Calculations on hexagonal B4 Ca1 Sc1 (P6/mmm) with HSE06 (remark: doubtful: it includes the strain energy of another functional's geometry) yield a formation energy per atom of -0.52 eV/atom.
With PET-MAD-S 1.6 (machine-learned potential), we obtain for a neutral iridium antisite on the indium site in cubic In1 Ir7 (Fm-3m) (32-atom supercell, In-rich conditions) a formation energy E$_{f}$ of -0.40 eV.